Calculated properties

NiCl₂* + H* → NiCl* + HCl* on δ-Ni₂Si(100) (Ni termination, b < a < c) by rev-vdW-DF2 (remark: this method missed its lab check; the saddle has no imaginary mode on a rigid slab) => reaction barrier referenced to the separately adsorbed reactants 1.15 eV
substitutional O at a top-layer Al site of the Al/Ir-terminated IrAl(110) surface, oxygen relaxes away from the ideal site by rev-vdW-DF2 (remark: this method missed its lab check on pure metals) => ΔE for host + H₂O(g) → host with O replacing one Al + H₂(g) + Al(s) 3.40 eV
gaseous Ru(CH3NC(CH2)NCH3)(Me-amd)(CO)2, Me-amd: N,N'-dimethylacetamidinate by ωB97X-D3(BJ) => electric dipole moment 4.25 D
CO₂ on Ir(111) by rev-vdW-DF2 => ΔZPE_ads 0.01 eV, adsorbate net charge from Bader charge analysis -0.04 e, change in work function due to adsorption of one adsorbate per 1.03 nm² -0.08 eV, ω_max of the adsorbate (harmonic) 2326 cm-1